Calculated properties

BaMgSbF (space group P4/nmm) by r²SCAN -> magnetization M 0.00 μB per atom
V<sub>2</sub>Mn<sub>3</sub>Ge (space group Cmmm) by r2SCAN+DMFT at 600 K with a fixed double counting -> magnetic-ion character at the poorer band edge in DMFT, set to 0 if gapless or if a wide band determines the gap 0.00 %
Cd<sub>4</sub>TeSe<sub>3</sub> (space group R3m) by r2SCAN+rVV10 (remark: the crystal is unstable) -> energy to release solid Se 1.42 eV per Se atom
LaFeGeSi (space group Cmcm), (150) surface by r²SCAN -> surface formation energy 0.95 J m-2
Ta<sub>4</sub>N (space group C2/m) by PET-MAD, harmonic, on a structure that the potential relaxed and DFT didn't -> lowest Γ-point optical phonon frequency from a machine-learned potential (negative if imaginary) 101 cm⁻¹, highest zone-centre mode wavenumber from an ML force field neglecting LO/TO splitting 671 cm⁻¹, lowest vibrational wavenumber among modes that double the unit cell (machine-learned force field, negative when imaginary) 61 cm⁻¹, frequency of the most unstable phonon mode with a machine-learned interatomic potential (negative, or 0 if all modes are stable) 0 cm⁻¹, MLIP maximum phonon frequency 683 cm⁻¹, ⟨ω<sub>ph</sub>⟩ (ML potential) 217 cm⁻¹
SnSi<sub>5</sub> (space group P-1) by r²SCAN -> V/N 22.2 Å³ per atom
CdHf2O5 (space group Cmcm), (023) surface by r²SCAN -> surface formation energy 1.04 J m-2
MgVO2 (space group I41/amd) by r2SCAN+U -> shear modulus G 118 GPa, E 290 GPa